First-principles data

formula; system; theory; remark; excess specific resistance relative to the clean boundary [fΩ m²]; AR [fΩ m²]; ⟨R⟩, average electron reflection probability [%]; area-normalized Landauer conductance [×10¹⁵ S/m²]
B at the Σ3 symmetric tilt GB (coherent twin, plane (112), axis [1-10]) in bcc W; interstitial, 8.13 solute atoms per nm²; r²SCAN + Landauer transport; "this method missed its lab check on pure metals' clean boundaries; may not be converged"; 0.306; 1.30; 52.2; 0.4008